Calculated properties

Crystal, Functional, Result
Σ = 3 (111) boundary in copper with one atom removed from its spacious site and another from its crowded site (4-fold cell), PET-MAD (a learned potential), segregation energy per defect -0.107 eV; excess volume 0.800 Å
(11-23) grain boundary in ruthenium doped interstitially with sulfur at position 1, "LDA (VASP, on a learned potential's structure)", segregation energy per defect -2.08 eV; boundary energy 0.869 J/m²
Co Σ5(310) GB model 2 with B_i at site 2 and S_i at site 3, PET-OMATPES (a learned potential), segregation energy per defect -1.41 eV; boundary energy -0.547 J/m²; excess volume 1.24 Å
Σ13(510) Cu grain boundary with S at interstitial site 1 and a vacancy at the spacious site, PET-MAD (a learned potential), segregation energy per defect -0.939 eV; excess volume 0.783 Å
"a Σ11(113) grain boundary in Cu with C in hole 2 and S for its roomy atom, in a 4-fold cell", "r²SCAN (our DFT code, relaxing)", segregation energy per defect -0.34 eV; boundary energy 0.0981 J/m²; excess volume 0.600 Å
(10-11) grain boundary in ruthenium where C occupies void 1 and S occupies void 2, PET-MAD (a learned potential), segregation energy per defect -0.353 eV; boundary energy -0.46 J/m²; excess volume 1.97 Å
Co Σ5(310) GB model 2 with H_i at site 1 and Si_i at site 3, PET-OMATPES (a learned potential), segregation energy per defect -0.603 eV; boundary energy 0.782 J/m²; excess volume 0.803 Å
"ruthenium (10-15) grain boundary co-doped with oxygen (interstitial site 3), carbon (loose substitutional site) and sulfur (tight substitutional site)", r2SCAN, segregation energy per defect -1.34 eV; boundary energy -0.0214 J/m²; excess volume 0.966 Å; specific resistance 0.9123 fΩ m²